Task: estimate the PBEsol ΔSCF on r²SCAN+rVV10 geometries result for a surface Ru atom (bonded to 9 Ru, and to I of the adsorbate; level with the adsorbate-free surface's top heavy atom; one of 8 alike) beside intact adsorbed TiI4 on Ru(0001) (clean surface) (adsorbed at a surface density of 0.99 × 10¹⁴ per cm²) (remark: its lab check passed, but had no case like this; partly dissociated, with a bond stretched by over 18%; at best metastable, as a reacted form is lower).
Answer: BE(Ru 3d5/2) relative to the Fermi edge with single-line experimental calibration 279.68 eV and Ru 3d5/2 chemical shift referenced to the substrate's own Ru 3d5/2 line -0.31 eV

Q: What does PBEsol ΔSCF on r²SCAN+rVV10 geometries give for a Ru atom (bonded to 8 C, and to W of the surface) of intact adsorbed RuCpEt(CO)2 on W(110) (clean surface) (adsorbed at a surface density of 0.88 × 10¹⁴ per cm²) (remark: its lab check passed, but had no case like this; its calibration, in a metal, may not carry over; less sure for a transition metal in a compound)?
A: The BE(Ru 3d5/2) relative to the Fermi edge with single-line experimental calibration is 280.52 eV.

Q: What does r²SCAN ΔSCF on r²SCAN+rVV10 geometries give for a Ru atom (in a molecule with no bond to the surface; bonded to 10 C) of intact adsorbed (2,4-dimethylpentadienyl)(ethylcyclopentadienyl)ruthenium on hydroxyl-covered (0001) face of alpha-Al<sub>2</sub>O<sub>3</sub> bearing 15.3 bridged OH groups per square nanometre (adsorbed at a surface density of 0.73 × 10¹⁴ per cm²) (remark: its lab check passed, but had no case like this; its calibration, in a metal, may not carry over; less sure for a transition metal in a compound)?
A: The Ru 3d5/2 core ionization energy (relative to the vacuum level of the surface with no adsorbate, calibrated using one experimental peak) is 284.80 eV.

Task: estimate the r²SCAN ΔSCF on r²SCAN+rVV10 geometries result for a Ru atom (bonded to 4 O, and to N of the surface) of intact adsorbed RuO4 on structurally distorted (100)-oriented cubic TaN with a bare surface (adsorbed at a surface density of 0.65 × 10¹⁴ per cm²) (remark: its lab check passed, but had no case like this; the thin slab distorts; the surface is metastable, as it has a lower form; partly dissociated, with a bond stretched by over 18%; may be in another magnetic state; the slab is probably too thin, so it may be 0.4 eV off; its calibration, in a metal, may not carry over; a bond of the surface opens; less sure for a transition metal in a compound).
Answer: BE(Ru 3d5/2) relative to the Fermi edge with single-line experimental calibration 279.59 eV